| Crystal | Case | Theory | Remark | Apparent activation energy relative to the separated reactants [eV] | Energy barrier with respect to the adsorbed state [eV] | Increase in TS energy caused by the inhibitor, relative to the uninhibited surface, each at its best site [eV] |
|---|---|---|---|---|---|---|
| amorphous SiO2 with 4.1 OH per nm² | reaction O-H* + HfCp(NMe2)3 → O-Hf(C5H5)(NMe2)2* + HNMe2 (HfCp(NMe2)3 = (cyclopentadienyl)tris(dimethylamido)hafnium) at a full inhibitor layer of acetic acid (bound by AcOH + OH* → C2H3O2* + H2O; 3.4 per nm²), less one molecule per cell,, 1.45 nm² cell | r2SCAN+rVV10 | not checked against measurements; from a constrained structure, not a true saddle; one patch of a glass that a learned potential made; the slab has a lower form | -0.47 | 0.45 | 1.12 |